formula  symmetry  case  functional  result
Ca2CoNi2As3 (calcium cobalt nickel arsenide)  Immm  -  r2SCAN meta-GGA  ρ_calc 5.82 g/cm3; formation energy ΔE_cp relative to the most competing phases 41 meV per atom; crystal binding energy relative to isolated atoms 4.09 eV/atom; DOS at the Fermi level 0.49 per eV per atom
Cu8Ag16AsP7S32  I-4  -  r2SCANh  computed band gap with SOC 1.97 eV; ρ_calc 4.59 g/cm3; formation energy ΔE_cp relative to the most competing phases 9 meV per atom
AgHg2GaSe4 (silver mercury gallium selenide)  I-4  -  r2SCAN+rVV10  K_0 55 GPa
Ti7Ta8WC16  P-1  (03-2) surface  r2SCAN meta-GGA  surface energy per unit area 1.72 J/m^2